When TiFe6Ga (space group Cmmm) is calculated with r²SCAN, the reflectivity (450 nm) is 50 %, the reflectivity (550 nm) is 52 %, the reflectivity (633 nm) is 51 % and the reflectivity (650 nm) is 51 %.

When TaNb5Ru6 (space group Immm) is calculated with r²SCAN, the reflectivity (450 nm) is 60 %, the reflectivity (550 nm) is 59 %, the reflectivity (633 nm) is 59 % and the reflectivity (650 nm) is 59 %.

We ran r²SCAN on C49 HfSi2 (space group Cmcm) and found that its reflectivity (450 nm) is 52 %, its reflectivity (550 nm) is 53 %, its reflectivity (633 nm) is 53 % and its reflectivity (650 nm) is 53 %.

When La2MgIn (space group Pmmm) is calculated with r²SCAN, the reflectivity (450 nm) is 55 %, the reflectivity (550 nm) is 61 %, the reflectivity (633 nm) is 61 % and the reflectivity (650 nm) is 60 %.

We ran r²SCAN on Pd2Ag8Au (space group C2/m) and found that its reflectivity (450 nm) is 56 %, its reflectivity (550 nm) is 63 %, its reflectivity (633 nm) is 70 % and its reflectivity (650 nm) is 71 %.

When ordered TiTe1.5Se0.5 (space group Pm) is calculated with r2SCAN+rVV10, the reflectivity (450 nm) is 35 %, the reflectivity (550 nm) is 34 %, the reflectivity (633 nm) is 35 % and the reflectivity (650 nm) is 37 %.

When Pd3TlH (space group Pm-3m) is calculated with r²SCAN, the reflectivity (450 nm) is 61 %, the reflectivity (550 nm) is 69 %, the reflectivity (633 nm) is 73 % and the reflectivity (650 nm) is 73 %.

When LaPd6Al4 (space group P-6m2) is calculated with r²SCAN, the reflectivity (450 nm) is 51 %, the reflectivity (550 nm) is 48 %, the reflectivity (633 nm) is 52 % and the reflectivity (650 nm) is 54 %.

We ran r²SCAN on La2Ag3Al (space group Fmmm) and found that its reflectivity (450 nm) is 48 %, its reflectivity (550 nm) is 60 %, its reflectivity (633 nm) is 66 % and its reflectivity (650 nm) is 67 %.

We ran r²SCAN on CrBe12 (space group I4/mmm) and found that its reflectivity (450 nm) is 49 %, its reflectivity (550 nm) is 46 %, its reflectivity (633 nm) is 49 % and its reflectivity (650 nm) is 50 %.

When Hf2RuPd (space group Fm-3m) is calculated with r²SCAN, the reflectivity (450 nm) is 38 %, the reflectivity (550 nm) is 36 %, the reflectivity (633 nm) is 51 % and the reflectivity (650 nm) is 55 %.

We ran r²SCAN on LaY3Pt8 (space group P3m1) and found that its reflectivity (450 nm) is 54 %, its reflectivity (550 nm) is 55 %, its reflectivity (633 nm) is 53 % and its reflectivity (650 nm) is 53 %.

When TiPt2Cu (space group I4/mmm) is calculated with r²SCAN, the reflectivity (450 nm) is 55 %, the reflectivity (550 nm) is 58 %, the reflectivity (633 nm) is 55 % and the reflectivity (650 nm) is 54 %.

When La2RuZn6 (space group C2/m) is calculated with r²SCAN, the reflectivity (450 nm) is 53 %, the reflectivity (550 nm) is 57 %, the reflectivity (633 nm) is 58 % and the reflectivity (650 nm) is 58 %.

When CaAg3Al3 (space group P21/m) is calculated with r²SCAN, the reflectivity (450 nm) is 68 %, the reflectivity (550 nm) is 67 %, the reflectivity (633 nm) is 64 % and the reflectivity (650 nm) is 63 %.

We ran r²SCAN on Zr3PdAl3Si2 (space group P-62m) and found that its reflectivity (450 nm) is 46 %, its reflectivity (550 nm) is 51 %, its reflectivity (633 nm) is 54 % and its reflectivity (650 nm) is 54 %.

When TcAuAl2 (space group P4/mmm) is calculated with r²SCAN, the reflectivity (450 nm) is 32 %, the reflectivity (550 nm) is 47 %, the reflectivity (633 nm) is 52 % and the reflectivity (650 nm) is 52 %.

We ran r²SCAN on NiAu2Zn5 (space group I4/mmm) and found that its reflectivity (450 nm) is 59 %, its reflectivity (550 nm) is 55 %, its reflectivity (633 nm) is 56 % and its reflectivity (650 nm) is 59 %.

When HfZrIr (space group Pnma) is calculated with r²SCAN, the reflectivity (450 nm) is 43 %, the reflectivity (550 nm) is 48 %, the reflectivity (633 nm) is 50 % and the reflectivity (650 nm) is 50 %.

We ran r²SCAN on LaZn4Si3 (space group P4/mmm) and found that its reflectivity (450 nm) is 57 %, its reflectivity (550 nm) is 56 %, its reflectivity (633 nm) is 59 % and its reflectivity (650 nm) is 60 %.

We ran r²SCAN on LaRh2PdB (space group P4/mmm) and found that its reflectivity (450 nm) is 51 %, its reflectivity (550 nm) is 57 %, its reflectivity (633 nm) is 54 % and its reflectivity (650 nm) is 53 %.

When Sr3Rh4Ge4 (space group Immm) is calculated with r²SCAN, the reflectivity (450 nm) is 49 %, the reflectivity (550 nm) is 56 %, the reflectivity (633 nm) is 56 % and the reflectivity (650 nm) is 56 %.

When Ti4AsTe5 (space group C2/m) is calculated with r²SCAN, the reflectivity (450 nm) is 39 %, the reflectivity (550 nm) is 34 %, the reflectivity (633 nm) is 40 % and the reflectivity (650 nm) is 41 %.

We ran r²SCAN on Ti4GeC2S (space group P-6m2) and found that its reflectivity (450 nm) is 42 %, its reflectivity (550 nm) is 51 %, its reflectivity (633 nm) is 53 % and its reflectivity (650 nm) is 53 %.